Q: What does HSE06 ΔSCF on r2SCAN+rVV10 geometries give for a surface In atom (bonded to 5 O, and to O of the adsorbate; 1.4 Å below the adsorbate-free surface's top heavy atom; one of 2 alike) beside the adsorbed product of the step OH* + HCOOH → O2CH* + H2O on hydroxylated bixbyite In2O3(111), with 3.4 bridging OH per nm² (coverage 0.56 per nm²) (remark: its calibration, in a metal, may not carry over; the product may have lower forms)?
A: The core-level In 3d5/2 binding energy (from the vacuum level of the adsorbate-free surface, calibrated to one measured line) is 448.40 eV.